First-principles data

With r2SCAN+D3(BJ), we obtain for a sheet of GaS (two layers, parallel, S over S) a theoretical E_gap of 2.55 eV.